Calculated properties

At the r2SCAN meta-GGA level, Al incorporated on the Ge sublattice (site 3 of 3) in Co7NiSiGe3 (Pm) (1 out of 6) shows a DOS within ~0.4 eV of EF of 0.713 states/eV per atom, a DOS spin polarization near EF of -39.88 %, a total spin moment per cell of 11.74 μB and a largest local magnetic moment (spin contribution) of 1.175 μB.
At the r2SCAN meta-GGA level, Ga incorporated on the Si sublattice in rhodium copper silicide Rh2CuSi (P4/mmm) (1 out of 8) shows a DOS within ~0.4 eV of EF of 0.493 states/eV per atom.
At the r2SCAN+rVV10 level, Nb3Ni (Pm-3n) shows a DOS within ~0.4 eV of EF of 1.076 states/eV per atom.
At the SG4 level, ScTi7Ni4 intermetallic (Cm) (dopants far apart) shows a DOS within ~0.4 eV of EF of 1.365 states/eV per atom.
At the OFR2 level, a neutral As vacancy in Hf6PdAs2 (P31m) (27-atom cell) shows a DOS within ~0.4 eV of EF of 0.778 states/eV per atom.
At the r2SCAN meta-GGA level, a nanosheet of platinum vanadium telluride PtV2Te6 shows a DOS within ~0.4 eV of EF of 0.466 states/eV per atom, a DOS spin polarization near EF of 44.18 % and a largest local magnetic moment (spin contribution) of 1.711 μB.
Measurements on MnCo2Ge (Fm-3m) find an ordered moment of 3.61 μB (for Mn, spin moment, neutron scattering). According to r2SCAN meta-GGA, MnCo2Ge (Fm-3m) has a DOS within ~0.4 eV of EF of 0.350 states/eV per atom, a DOS spin polarization near EF of 65.13 % and a largest local magnetic moment (spin contribution) of 3.227 μB.
According to DFT-LDA, Rh2Ni5Al7 (P2/m) has a DOS within ~0.4 eV of EF of 0.434 states/eV per atom.
At the r2SCAN meta-GGA level, Bi incorporated on the Al sublattice in Pt3Al intermetallic (Pm-3m) (1 out of 8) shows a DOS within ~0.4 eV of EF of 0.531 states/eV per atom.
At the HISS level, P incorporated on the N sublattice (site 7 of 7) in V2W6CN7 (P3m1) (x_P = 4.76%) shows a DOS within ~0.4 eV of EF of 0.328 states/eV per atom.
According to HSEsol, the zirconium palladium antimonide ZrPd6Sb (P4/mmm) has a DOS within ~0.4 eV of EF of 0.334 states/eV per atom.
According to vdW-DF2, a neutral vacant Nb site (8-fold site) in Ti4Nb3Pd intermetallic (Pmmm) (cell size N_atoms = 32) has a DOS within ~0.4 eV of EF of 1.366 states/eV per atom.
According to DFT (PBEsol), a neutral vacant Si site (site 2 of 9) in tungsten cobalt nickel silicide WCo4NiSi9 (R3m) (cell size N_atoms = 45) has a DOS within ~0.4 eV of EF of 0.363 states/eV per atom.
At the DFT-LDA level, Ge incorporated on the Sn sublattice in Ti2NbSn intermetallic (P42/mmc) (1 out of 8) shows a DOS within ~0.4 eV of EF of 1.383 states/eV per atom.
At the MVS level, Cd substituting for Ir in IrAl3 (P63/mmc) (5.56% Cd) (remark: doubtful: the cells may differ in a second way, such as a distortion that only some of them made, so their differences needn't come from the stated change) shows a DOS within ~0.4 eV of EF of 0.123 states/eV per atom.
At the DFT (PBEsol) level, TaWGeSi3 (P4mm) shows a DOS within ~0.4 eV of EF of 0.239 states/eV per atom.
According to r2SCAN+SOC, a neutral vacant Pt site in Y2PtGa8 intermetallic (P4/mmm) (cell size N_atoms = 44) has a DOS within ~0.4 eV of EF of 0.340 states/eV per atom.
According to DFT (PBEsol), a neutral Xe interstitial defect in YRhAu2 intermetallic (I-4m2) (cell size N_atoms = 32) (remark: doubtful: a label or description may not fit the structure that was computed) has a DOS within ~0.4 eV of EF of 0.416 states/eV per atom.
At the r2SCAN+rVV10 level, Pb incorporated on the Pd sublattice in TaPd intermetallic (P4/nmm) (1 out of 16) shows a DOS within ~0.4 eV of EF of 0.639 states/eV per atom.
At the optB88-vdW level, D024 TiPd3 (P63/mmc) shows a DOS within ~0.4 eV of EF of 0.552 states/eV per atom.
According to TASK, a neutral vacant W site in tungsten molybdenum nitride WMo5N6 (R32) (cell size N_atoms = 48) has a DOS within ~0.4 eV of EF of 0.463 states/eV per atom.
At the DFT (PBEsol) level, Heusler NbNi2Ga (Fm-3m) shows a DOS within ~0.4 eV of EF of 0.659 states/eV per atom.
According to AM05, Sr3Zn2Ga intermetallic (P-3m1) has a DOS within ~0.4 eV of EF of 0.605 states/eV per atom.
At the r2SCAN+D3(BJ) level, Se incorporated on the O sublattice (next to 2 Ta) in strontium tantalum niobium oxide Sr2TaNb4O9 (P4/mmm) (1 out of 18) shows a DOS within ~0.4 eV of EF of 0.213 states/eV per atom.